polar orthorhombic (Pca21) HfO2 with Sc on 12.5% of the cation sites and compensating vacancies on 3.12% of the O sites, (111) film at 0% biaxial strain, one quasi-random Hf28Sc4O62 cell, lowest unconstrained path found for polarization reversal in 32 formula units
functional: HSE06 on r2SCAN+rVV10 geometries
remark: not checked against measurements
polarisation switching barrier: 34.4 meV per formula unit

As dangling bond (backed by two Ga and one In) with S in place of the As near the interface of Al2O3 on In0.5Ga0.5As(110), 0.6 Å into the In0.5Ga0.5As from interface 1, its upper (110) face against Al2O3
functional: hybrid DFT (HSE06)
remark: one site in one model; this method missed its lab check
a_iso (75As, atom with the most spin, q = +1): 31.1 MHz

a-Al2O3/a-InGa3Zn2O8 stack, Zn atom (bonded to 3 O at 1.97 to 2.19 Å and 1 Ga at 2.39 Å; 1.9 Å from the defect's centre; 0.2 Å into the amorphous InGa3Zn2O8 from the interface) at an O vacancy (charge 0; 0.2 Å into the amorphous InGa3Zn2O8 from the interface) in a stack
functional: r2SCAN ΔSCF on HSE06 geometries
remark: atoms' shifts narrowly missed their lab check; one small model of the interface
ΔEB(Zn 2p) relative to the same atom in the defect-free system: -0.14 eV

dissociation of adsorbed AlBr2I into AlBrI* and Br* on Al-terminated ZrAl3(110) (D0₂₃ structure)
functional: harmonic transition-state theory on rev-vdW-DF2
remark: this method missed its lab check on barriers
log10 of the rate constant of the forward reaction in s⁻¹ at 200 °C: 12.2
log10 of the rate constant of the forward reaction in s⁻¹ at 300 °C: 12.3
log10 of the rate constant of the forward reaction in s⁻¹ at 400 °C: 12.3
log₁₀(k_−1/s⁻¹), reverse step, per site with θ = 1 for each reacting adsorbate, T = 300 °C: 10.9
log10 of the reactive sticking coefficient at 300 °C: 0.0

bcc–hcp heterophase boundary joining V(110) to Ru(0001), bottom-up, ≤ 2.5% lattice strain, aligned close-packed directions
functional: DFT (r2SCAN)
remark: this method missed its lab check; an idealized interface
Wad of the V/Ru interface with V below: 5.58 J/m2

wet-etch reaction in which liquid water breaks the Si-Si bond of silicon modeled as a SiH(SiH3)2-SiH3 cluster, 2 additional explicit water molecules, pure water, direct pathway without an adduct
functional: PBE0-D3(BJ)/SMD//B3LYP-D4
remark: this method missed its lab check
Gibbs energy of activation at 25 °C taken as the largest increase from the reactants or any preceding minimum: 147.9 kJ/mol
log10(k_Eyring/s⁻¹) per bond at 25 °C in pure water: -13.1

a-InGaZnO4 at a low density of 4.75 g/cm³, Zn atom (neighbours O at 1.85, 1.95 and 2.01 Å; nearest metal In at 2.99 Å; 2.25 Å from the defect) at an O vacancy with one H 3.1 Å away (charge 0; as H on metal; the missing O was bonded to 1 In, 1 Ga and 1 Zn; the metals nearest to the vacant site are In at 1.7 Å, Zn at 2.2 Å, Zn at 3.2 Å, In at 3.4 Å and Ga at 3.4 Å)
functional: HSE06 on r2SCAN geometries
remark: not checked against measurements; a learned potential made the glass; the isotropic part lacks core polarization; this form is never the stable one in HSE06
⁶⁷Zn Fermi contact coupling constant: 9.4 MHz
⁶⁷Zn hyperfine coupling Axx (smallest-magnitude principal value): 7.7 MHz
⁶⁷Zn hyperfine principal value (intermediate in magnitude): 8.6 MHz
largest-magnitude ⁶⁷Zn A-tensor principal component: 11.8 MHz

aluminum nitride (AlN), defect pair of oxygen replacing nitrogen and zirconium replacing aluminum (ON–ZrAl), charge +1, spin 1/2, about Cs symmetry, nucleus: Zr with 4 N at 2.04 to 2.69 Å and 1 O at 2.20 Å, part of the defect and with the most spin
functional: r2SCAN on HSE06 geometries
remark: not checked against measurements
e²qQ/h (⁹¹Zr): 16.9 MHz